DFT results

1. argutite (GeO2), He interstitial, ground-state configuration along the migration path: GGA-PBEsol (remark: not checked against measurements) relaxation volume ΔV_rel of the 0 charge state 3.9 Å³
2. monoclinic ZrO2, missing O atom next to a La-for-Zr substitution, ground-state configuration in each charge state: r²SCAN (remark: not checked against measurements) charge-state +1 relaxation volume, Fermi level pinned to the valence band edge 7.4 Å³, relaxation volume in charge state +1 with the Fermi level at the conduction band minimum 7.6 Å³, dΔE_f/dε for (001) in-plane biaxial strain (positive in tension), q = +1, εF = 0 at the VBM -102 meV/%, strain sensitivity of the charged-state formation energy at the VBM, q = +1, uniaxial tensile stress along [100], signed per unit tensile strain 1 meV/%
3. GaP, Ag-for-Ga substitution, ground-state configuration in each charge state: DD-r2SCAN (remark: the spin is unsure; not checked against measurements) relaxation volume ΔV_rel of the 0 charge state 4.4 Å³, minimum dE_f/dε over defect orientations for biaxial tensile strain in the (001) plane, charge state 0 -64 meV/%, maximum dE_f/dε over defect orientations for biaxial tensile strain in the (001) plane, charge state 0 -11 meV/%, strain sensitivity of the defect formation energy under [110] uniaxial tensile stress, signed minimum over orientations (q = 0) -70 meV/%, dE_f/dε for uniaxial stress ∥ [110] (ε > 0 in tension, q = 0, max. over orientations) 7 meV/%
4. GaAs, Si-for-As substitution next to a Se-for-As substitution, ground-state configuration in each charge state: r²SCAN relaxation volume ΔV_rel of the 0 charge state 2.2 Å³, minimum dE_f/dε over defect orientations for biaxial tensile strain in the (001) plane, charge state 0 -13 meV/%, maximum dE_f/dε over defect orientations for biaxial tensile strain in the (001) plane, charge state 0 -9 meV/%, strain sensitivity of the defect formation energy under [110] uniaxial tensile stress, signed minimum over orientations (q = 0) -7 meV/%, dE_f/dε for uniaxial stress ∥ [110] (ε > 0 in tension, q = 0, max. over orientations) -4 meV/%
5. zinc-blende ZnS, missing Zn atom next to a Ga-for-Zn substitution, ground-state configuration along the migration path: r²SCAN (remark: not checked against measurements) charge-state -1 relaxation volume, Fermi level pinned to the valence band edge -8.4 Å³, relaxation volume in charge state -1 with the Fermi level at the conduction band minimum -17.8 Å³
6. HfZrO4 in Pc, Ta on Hf's site next to Y on Zr's site, an ordered alloy, in its lowest form at each charge: DD-r2SCAN (remark: not checked against measurements) relaxation volume ΔV_rel of the 0 charge state 3.0 Å³, slope of the defect formation energy versus biaxial strain in the (001) plane (tensile positive) for charge state 0 -54 meV/%, formation energy change per unit tensile strain under [100] uniaxial stress, defect charge 0 -16 meV/%
7. α-quartz SiO2, H interstitial next to a Sn-for-Si substitution, ground-state configuration in each charge state: HSE (remark: depends on the cell's size; not checked against measurements) charge-state -1 relaxation volume, Fermi level pinned to the valence band edge 47.1 Å³, relaxation volume in charge state -1 with the Fermi level at the conduction band minimum 30.3 Å³, dΔE_f/dε for (001) in-plane biaxial strain (positive in tension), q = -1, εF = 0 at the VBM -161 meV/%, strain derivative of the defect formation energy for uniaxial stress along [100] (tensile strain positive), charge state -1, EF at the VBM, minimum over defect orientations -95 meV/%, formation energy change per unit tensile strain under [100] uniaxial stress, highest value over orientations, q = -1, EF at the valence band maximum -45 meV/%
8. Si2N2O in Cmc21, P on Si's site next to interstitial H, in its lowest form at each charge: DD-r2SCAN (remark: not checked against measurements) charge-state -2 relaxation volume, Fermi level pinned to the valence band edge 17.9 Å³, relaxation volume in charge state -2 with the Fermi level at the conduction band minimum -2.4 Å³, dΔE_f/dε for (001) in-plane biaxial strain (positive in tension), q = -2, εF = 0 at the VBM -261 meV/%, strain sensitivity of the charged-state formation energy at the VBM, q = -2, uniaxial tensile stress along [100], signed per unit tensile strain -119 meV/%
9. theta-Al2O3, Sb interstitial, ground-state configuration along the migration path: GGA-PBEsol (remark: not checked against measurements) charge-state -1 relaxation volume, Fermi level pinned to the valence band edge 29.3 Å³, relaxation volume in charge state -1 with the Fermi level at the conduction band minimum 22.1 Å³
10. monoclinic HfO2, missing O atom next to a Sr-for-Hf substitution, ground-state configuration in each charge state: r²SCAN (remark: not checked against measurements) charge-state -2 relaxation volume, Fermi level pinned to the valence band edge 10.9 Å³, relaxation volume in charge state -2 with the Fermi level at the conduction band minimum 9.1 Å³, dΔE_f/dε for (001) in-plane biaxial strain (positive in tension), q = -2, εF = 0 at the VBM -252 meV/%, strain sensitivity of the charged-state formation energy at the VBM, q = -2, uniaxial tensile stress along [100], signed per unit tensile strain -124 meV/%
11. cubic Al2Sc in Fd-3m, missing Sc atom next to the N interstitial, in a hole beside the vacant site: r²SCAN defect relaxation volume (192-site supercell) 9.1 Å³, nearest defect atom–Al distance 1.87 Å, d(N–vac) 3.19 Å
12. Ti2CN in I41/amd, O migration by the interstitial mechanism, at rest O takes a site of N and pushes that atom out, at the highest saddle for diffusion in three dimensions, O next to 2 C and 4 Ti and 1 N: r²SCAN (remark: rough, from a coarse k-mesh) relaxation volume 10.1 Å³
13. rhombohedral LaAlO3 in R-3c, Si on Al's site next to a vacancy of La, in its lowest form at each charge: DD-r2SCAN (remark: rough, as the host's stress is far from linear; not checked against measurements) charge-state -1 relaxation volume, Fermi level pinned to the valence band edge -5.9 Å³, relaxation volume in charge state -1 with the Fermi level at the conduction band minimum -4.5 Å³
14. cubic Y2O3 in Ia-3, Al on Y's site next to Si on Y's site, in its lowest form at each charge: DD-r2SCAN (remark: not checked against measurements) charge-state +1 relaxation volume, Fermi level pinned to the valence band edge -26.2 Å³, relaxation volume in charge state +1 with the Fermi level at the conduction band minimum -21.6 Å³, lowest (most negative or least positive) strain derivative of the formation energy among defect orientations, (001) biaxial tension, charge state +1, Fermi level at the valence band maximum 195 meV/%, upper bound over defect orientations of the formation energy change per unit tensile biaxial strain in the (001) plane, charge +1, Fermi level at VBM 370 meV/%, strain derivative of the defect formation energy for uniaxial stress along [110] (tensile strain positive), charge state +1, EF at the VBM, minimum over defect orientations 24 meV/%, formation energy change per unit tensile strain under [110] uniaxial stress, highest value over orientations, q = +1, EF at the valence band maximum 198 meV/%
15. 4H-SiC in P63mc, Al-for-Si substitution next to an Al-for-Si substitution, ground-state configuration in each charge state: r²SCAN (remark: the spin is unsure; not checked against measurements) relaxation volume ΔV_rel of the 0 charge state 7.1 Å³, slope of the defect formation energy versus biaxial strain in the (001) plane (tensile positive) for charge state 0 -114 meV/%, strain sensitivity of the defect formation energy under [100] uniaxial tensile stress, signed minimum over orientations (q = 0) -52 meV/%, dE_f/dε for uniaxial stress ∥ [100] (ε > 0 in tension, q = 0, max. over orientations) -32 meV/%
16. wurtzite GaN in P63mc, Sn on Ga's site next to a vacancy of N, in its lowest form at each charge: HSE (remark: not checked against measurements) relaxation volume ΔV_rel of the 0 charge state 4.3 Å³, slope of the defect formation energy versus biaxial strain in the (001) plane (tensile positive) for charge state 0 -64 meV/%, strain sensitivity of the defect formation energy under [100] uniaxial tensile stress, signed minimum over orientations (q = 0) -67 meV/%, dE_f/dε for uniaxial stress ∥ [100] (ε > 0 in tension, q = 0, max. over orientations) 65 meV/%
17. Si, Pt substitutional next to a Bi substitutional, ground-state configuration in each charge state: r²SCAN (remark: the spin is unsure) relaxation volume ΔV_rel of the 0 charge state 14.5 Å³, minimum dE_f/dε over defect orientations for biaxial tensile strain in the (001) plane, charge state 0 -196 meV/%, maximum dE_f/dε over defect orientations for biaxial tensile strain in the (001) plane, charge state 0 -47 meV/%, strain sensitivity of the defect formation energy under [110] uniaxial tensile stress, signed minimum over orientations (q = 0) -152 meV/%, dE_f/dε for uniaxial stress ∥ [110] (ε > 0 in tension, q = 0, max. over orientations) 9 meV/%
18. hexagonal TaB2 in P6/mmm, O bound to the Ta vacancy, O in 2-fold B coordination: r²SCAN (remark: the real crystal is probably full of vacancies, unlike this ideal one; rough, from a coarse k-mesh) relaxation volume 2.8 Å³
19. cubic Sc2O3 in Ia-3, Cu interstitial, ground-state configuration along the migration path: r²SCAN (remark: a rival form or path lies close; not checked against measurements) charge-state +2 relaxation volume, Fermi level pinned to the valence band edge 8.6 Å³, relaxation volume in charge state +2 with the Fermi level at the conduction band minimum 11.3 Å³
20. cubic Ni3Si in Pm-3m, I diffusing interstitially, kick-out geometry at rest (I replaces Si, which is ejected), at the highest saddle point of 3D diffusion, nearest neighbours 8 Ni + 2 Si, Ni host atoms relaxed off their sites: r²SCAN (remark: rough, from a coarse k-mesh) relaxation volume 36.6 Å³
21. wurtzite ZnO in P63mc, In on Zn's site next to a vacancy of Zn, in its lowest form at each charge: DD-r2SCAN (remark: not checked against measurements) relaxation volume ΔV_rel of the 0 charge state 6.4 Å³, slope of the defect formation energy versus biaxial strain in the (001) plane (tensile positive) for charge state 0 -151 meV/%, strain sensitivity of the defect formation energy under [100] uniaxial tensile stress, signed minimum over orientations (q = 0) -44 meV/%, dE_f/dε for uniaxial stress ∥ [100] (ε > 0 in tension, q = 0, max. over orientations) -37 meV/%
22. β-Ga2O3, S-for-O substitution next to a Mg-for-Ga substitution, ground-state configuration in each charge state: HSE (remark: the pair may not be bound; not checked against measurements) charge-state -1 relaxation volume, Fermi level pinned to the valence band edge 13.8 Å³, relaxation volume in charge state -1 with the Fermi level at the conduction band minimum 6.3 Å³, dΔE_f/dε for (001) in-plane biaxial strain (positive in tension), q = -1, εF = 0 at the VBM -142 meV/%, strain sensitivity of the charged-state formation energy at the VBM, q = -1, uniaxial tensile stress along [100], signed per unit tensile strain -10 meV/%
23. AlN, missing N atom next to a Ca-for-Al substitution, ground-state configuration in each charge state: r²SCAN (remark: not checked against measurements) charge-state +1 relaxation volume, Fermi level pinned to the valence band edge 11.3 Å³, relaxation volume in charge state +1 with the Fermi level at the conduction band minimum 18.0 Å³, dΔE_f/dε for (001) in-plane biaxial strain (positive in tension), q = +1, εF = 0 at the VBM -196 meV/%, strain derivative of the defect formation energy for uniaxial stress along [100] (tensile strain positive), charge state +1, EF at the VBM, minimum over defect orientations -81 meV/%, formation energy change per unit tensile strain under [100] uniaxial stress, highest value over orientations, q = +1, EF at the valence band maximum -49 meV/%
24. β-Si3N4 in P63/m, P on Si's site next to Ti on Si's site, in its lowest form at each charge: DD-r2SCAN (remark: not checked against measurements) relaxation volume ΔV_rel of the 0 charge state 6.0 Å³